DFT results

CoPt2Fe3Mn2 [Pmm2] was studied in HSE06 hybrid DFT, where its density of states within about 0.2 eV of the Fermi level equals 0.197 states/eV per atom, its spin polarisation near the Fermi level equals 29.13 % and its largest spin moment on one atom equals 4.127 μB.